{"formula": "orthorhombic Sr-Ag-Ga compound Sr3Ag4Ga4", "sg": "No. 71", "xc": "r2SCAN meta-GGA", "average Sr Bader charge [e]": 1.40, "average Ag Bader charge [e]": -0.69, "average Ga Bader charge [e]": -0.36}
{"formula": "Sr4Ga2Si5", "sg": "P2/m", "xc": "r2SCAN meta-GGA", "average Sr Bader charge [e]": 1.35, "average Ga Bader charge [e]": -0.50, "average Si Bader charge [e]": -0.88}
{"formula": "orthorhombic Y-Ni compound Y3Ni4", "sg": "No. 63", "xc": "r2SCAN meta-GGA", "average Y Bader charge [e]": 1.49, "average Ni Bader charge [e]": -1.12}
{"formula": "orthorhombic Rb2AuBr (rubidium gold bromide)", "sg": "No. 63", "xc": "r²SCAN+rVV10", "average Rb Bader charge [e]": 0.80, "average Au Bader charge [e]": -0.76, "average Br Bader charge [e]": -0.83}
{"formula": "orthorhombic V-Fe-Pd compound VFePd4", "sg": "No. 47", "xc": "r2SCAN meta-GGA", "average V Bader charge [e]": 1.20, "average Fe Bader charge [e]": 0.73, "average Pd Bader charge [e]": -0.48}
{"formula": "orthorhombic Pd2Cu5Si (palladium copper silicide)", "sg": "No. 55", "xc": "r2SCAN meta-GGA", "average Pd Bader charge [e]": -0.56, "average Cu Bader charge [e]": 0.10, "average Si Bader charge [e]": 0.63}
{"formula": "hexagonal Pt3CrO8 (platinum chromium oxide)", "sg": "No. 186", "xc": "r2SCAN meta-GGA", "average Pt Bader charge [e]": 1.66, "average Cr Bader charge [e]": 1.98, "average O Bader charge [e]": -0.87}
{"formula": "triclinic C42H30N2O2", "sg": "No. 2", "xc": "r²SCAN+rVV10", "average C Bader charge [e]": 0.01, "average H Bader charge [e]": 0.10, "average O Bader charge [e]": -1.14, "average N Bader charge [e]": -0.55}
{"formula": "trigonal NaCaCeF6 (sodium calcium cerium fluoride)", "sg": "No. 143", "xc": "r²SCAN+U", "average Na Bader charge [e]": 0.91, "average Ca Bader charge [e]": 1.70, "average Ce Bader charge [e]": 2.35, "average F Bader charge [e]": -0.83}
{"formula": "Ca2CuAg", "sg": "P4/mmm", "xc": "r2SCAN meta-GGA", "average Ca Bader charge [e]": 1.31, "average Cu Bader charge [e]": -1.36, "average Ag Bader charge [e]": -1.26}
{"formula": "rhombohedral barium cerium oxide", "sg": "No. 167", "xc": "r2SCAN meta-GGA", "average Ba Bader charge [e]": 1.57, "average Ce Bader charge [e]": 2.32, "average O Bader charge [e]": -1.30}
{"formula": "orthorhombic CaLa2PdPt2Sn3", "sg": "No. 38", "xc": "r2SCAN meta-GGA", "average Ca Bader charge [e]": 1.39, "average La Bader charge [e]": 1.51, "average Pd Bader charge [e]": -0.98, "average Pt Bader charge [e]": -1.55, "average Sn Bader charge [e]": -0.11}
{"formula": "monoclinic Am4Cm6O19", "sg": "No. 8", "xc": "r2SCAN meta-GGA", "average Am Bader charge [e]": 2.39, "average Bader charge of Cm [e]": 2.24, "average O Bader charge [e]": -1.21}
{"formula": "orthorhombic Au4In3Sb (gold indium antimonide)", "sg": "No. 25", "xc": "r2SCAN meta-GGA", "average Au Bader charge [e]": -0.70, "average In Bader charge [e]": 0.77, "average Sb Bader charge [e]": 0.50}
{"formula": "Mg4ZnIn7", "sg": "P-3m1", "xc": "r2SCAN meta-GGA", "average Mg Bader charge [e]": 1.39, "average Zn Bader charge [e]": -0.05, "average In Bader charge [e]": -0.79}
{"formula": "Cs3Sr(BO3)2", "sg": "P-3m1", "xc": "r2SCAN meta-GGA", "average Cs Bader charge [e]": 0.85, "average Sr Bader charge [e]": 1.66, "average B Bader charge [e]": 2.39, "average O Bader charge [e]": -1.50}
{"formula": "tetragonal Ca-Nb-Pd compound CaNbPd6", "sg": "No. 123", "xc": "r2SCAN meta-GGA", "average Ca Bader charge [e]": 1.32, "average Nb Bader charge [e]": 1.54, "average Pd Bader charge [e]": -0.48}
{"formula": "orthorhombic FePdPt2O6 (iron palladium platinum oxide)", "sg": "No. 65", "xc": "r²SCAN+U", "average Fe Bader charge [e]": 1.51, "average Pd Bader charge [e]": 0.95, "average Pt Bader charge [e]": 1.60, "average O Bader charge [e]": -0.95}
{"formula": "monoclinic Na2(OH)F", "sg": "No. 11", "xc": "r²SCAN+rVV10", "average Na Bader charge [e]": 0.88, "average O Bader charge [e]": -1.36, "average H Bader charge [e]": 0.50, "average F Bader charge [e]": -0.89}
{"formula": "monoclinic Tl3Bi2SbSe6", "sg": "No. 12", "xc": "r²SCAN+rVV10", "average Tl Bader charge [e]": 0.55, "average Bi Bader charge [e]": 1.14, "average Sb Bader charge [e]": 1.02, "average Se Bader charge [e]": -0.82}
{"formula": "monoclinic Ca2PdSnO6 (calcium palladium tin oxide)", "sg": "No. 14", "xc": "r2SCAN meta-GGA", "average Ca Bader charge [e]": 1.60, "average Pd Bader charge [e]": 1.52, "average Sn Bader charge [e]": 2.54, "average O Bader charge [e]": -1.21}
{"formula": "triclinic Ag5Br7 (silver bromide)", "sg": "No. 2", "xc": "r²SCAN+rVV10", "average Ag Bader charge [e]": 0.59, "average Br Bader charge [e]": -0.42}
{"formula": "monoclinic NbVO5 (niobium vanadium oxide)", "sg": "No. 14", "xc": "r2SCAN meta-GGA", "average Nb Bader charge [e]": 2.96, "average V Bader charge [e]": 2.32, "average O Bader charge [e]": -1.06}
{"formula": "hexagonal niobium(IV) telluride", "sg": "No. 187", "xc": "r²SCAN+rVV10", "average Nb Bader charge [e]": 1.21, "average Te Bader charge [e]": -0.60}